Simulation summary

B3LYP-D4/C-PCM gives the second intermediate of Hf–O bond scission in Hf(OH)<sub>3</sub>–OHf(OH)<sub>3</sub> (HfO<sub>2</sub> cluster model) by HF<sub>2</sub>⁻ plus NH<sub>4</sub>⁺ in aqueous solution (3 further explicit waters, etchant at 1 mol/L, its parts already together, a path on which the metal first binds the new group; at this point: with the bond whole and a new group other than water on the metal) a Hf-O distance (bond to the leaving group) of 2.187 Å.